Calculated properties

Q: What does r²SCAN give for NaCaBi (space group P-62m)?
A: The net spin moment is 0.00 μ_B/atom.

Q: What does HSE06+D3 give for chalcopyrite CuGaS2?
A: The net spin moment is 0.00 μ_B/atom.

Task: estimate the r2SCANh result for tetragonal BaO2 (space group I4/mmm).
Answer: net spin moment 0.00 μ_B/atom

Q: What does r²SCAN give for Cs2SnGe3O9 (space group P6_3/m)?
A: The net spin moment is 0.00 μ_B/atom.

Task: estimate the r2SCAN+rVV10 result for Ti3NbC4 (space group Cmmm).
Answer: net spin moment 0.00 μ_B/atom

Q: What does r²SCAN give for SrPtSn (space group Pnma)?
A: The net spin moment is 0.00 μ_B/atom.

Q: What does r2SCAN+U give for Fe5(PO4)4 (space group P-1) (remark: the magnetic order is undecided)?
A: The net spin moment is 0.16 μ_B/atom.

Task: estimate the r²SCAN result for Mg2HfO4 (space group C2/m).
Answer: net spin moment 0.00 μ_B/atom

Task: estimate the HSE06+D3 result for SnTe2 (space group I-42d).
Answer: net spin moment 0.00 μ_B/atom

Task: estimate the HSE06+D3 result for SbSiSe (space group Pnna).
Answer: net spin moment 0.00 μ_B/atom

Q: What does r2SCAN+U+rVV10 give for MgNiF6 (space group R-3)?
A: The net spin moment is 0.00 μ_B/atom.

Q: What does r²SCAN give for Rb2Ce3O6 (space group C2/m) (remark: the magnetic order is undecided)?
A: The net spin moment is 0.18 μ_B/atom.

Task: estimate the r²SCAN result for cubic GeTe.
Answer: net spin moment 0.00 μ_B/atom

Q: What does r²SCAN give for Na3BaGe3 (space group C2/m)?
A: The net spin moment is 0.00 μ_B/atom.

Task: estimate the r²SCAN result for Ga11Se16 (space group P-4m2).
Answer: net spin moment 0.00 μ_B/atom

Task: estimate the r2SCAN+U result for Mg3VO4 (space group Pm-3m).
Answer: net spin moment 0.00 μ_B/atom

Q: What does r²SCAN give for ordered CdSiAs1.5P0.5 (space group C2)?
A: The net spin moment is 0.00 μ_B/atom.

Task: estimate the r2SCAN+U+rVV10 result for TlMn2Cl6 (space group P-31m).
Answer: net spin moment 0.00 μ_B/atom

Q: What does r²SCAN give for Ta2Cr3Al (space group R-3m)?
A: The net spin moment is 0.00 μ_B/atom.

Q: What does r²SCAN give for WRh5 (space group Cmmm)?
A: The net spin moment is 0.00 μ_B/atom.

Q: What does r²SCAN give for La3Si2O (space group C2/c)?
A: The net spin moment is 0.00 μ_B/atom.

Q: What does r²SCAN give for Ba2SnS4 (space group P2_1/c)?
A: The net spin moment is 0.00 μ_B/atom.

Q: What does r2SCAN+rVV10 give for SbS2 (space group P2_1)?
A: The net spin moment is 0.00 μ_B/atom.

Q: What does r²SCAN give for Ni2Si (space group P-62m)?
A: The net spin moment is 0.00 μ_B/atom.